First-principles data

compound & space group & method & result \\
\hline
La$_2$SnSb$_4$ & P-4m2, No. 115 & r2SCAN+rVV10 & Re(ε) at 633 nm 5.3; imaginary part of the relative permittivity at 633 nm 12 \\
Mg3AuZn2 & P4/mmm & r²SCAN & main component V$_{zz}$ of the EFG tensor at Zn -0.49 ×10²¹ V/m²; EFG asymmetry (Zn) 0.00; magnitude of C$_Q$(Zn) 1.44 MHz; Zn NQR frequency ν$_{NQR}$ (highest line) 0.433 MHz \\